First-principles data

When calcium scandate (100) with a PrHg(110) overlayer is calculated with r2SCAN+rVV10 (remark: this method failed a lab check: work of separation), the separation work is 1.16 J/m^2.